First-principles data

Zr2HO3 [Pn-3m]
functional: WC
remark: doubtful: it includes the strain energy of another functional's geometry
energy of mixing from ZrH2 and ZrO2 in the Fm-3m structure: 188.5 meV/atom

Zr4H7O [P-43m]
functional: WC
remark: doubtful: it includes the strain energy of another functional's geometry
energy of mixing from ZrH2 and ZrO2 in the Fm-3m structure: 27.62 meV/atom